First-principles data

Ge3Si11 (R3m, #160) | HSE06 | mean electron mass 0.25 m_e